First-principles data

Crystal  Theory  Distance to the nearest Os atom (at the easiest hop's saddle) [Å]  Height above the clean surface's outermost atom (at the easiest hop's saddle) [Å]  Bader charge (at the easiest hop's saddle) [e]  Magnitude of its Hirshfeld spin moment (at the easiest hop's saddle) [μB]
isolated Au adatom on Os(0001)  r2SCAN+rVV10  2.62  2.21  -0.19  0.00